{"formula": "trigonal AlSnTe3", "sg": "P-31m", "xc": "LDA", "softest optical mode frequency at q = 0 (negative if unstable) [cm-1]": 30.50}
{"formula": "SrCu2O2", "sg": "I41/amd", "case": "+2% uniaxial strain along [001]", "xc": "GGA-PBEsol", "softest optical mode frequency at q = 0 (negative if unstable) [cm-1]": 51.77, "κl,avg (300 K) [W/(m·K)]": 2.671, "κph(300 K) perpendicular to the c axis [W/(m·K)]": 2.636, "c-axis κ_lat at 300 K [W/(m·K)]": 2.741, "Tr(κL)/3 at 300 K with zero isotopic mass variance [W/(m·K)]": 2.680}
{"formula": "HfMo", "sg": "Fd-3m", "xc": "GGA-PBEsol", "softest optical mode frequency at q = 0 (negative if unstable) [cm-1]": 126.7}
{"formula": "orthorhombic AuSn2", "sg": "Pnnm", "xc": "GGA-PBEsol", "softest optical mode frequency at q = 0 (negative if unstable) [cm-1]": 45.97}